Computed values

Q: What does r²SCAN+rVV10 with dielectric-dependent hybrid r²SCAN band edges give for AlInAs2(112) [zincblende (110)] on a ZnSnP2(110) substrate, coincidence cell 4 (remark: not checked against measurements)?
A: The band offset VBM(AlInAs2) − VBM(ZnSnP2) is 0.15 eV and the band offset CBM(AlInAs2) − CBM(ZnSnP2) is -0.04 eV.

Task: estimate the r²SCAN+rVV10 with HSE06 band edges result for orthorhombic BaTiO3(010) on a cubic ZnS(100) substrate.
Answer: band offset VBM(BaTiO3) − VBM(ZnS) -1.10 eV and band offset CBM(BaTiO3) − CBM(ZnS) -0.99 eV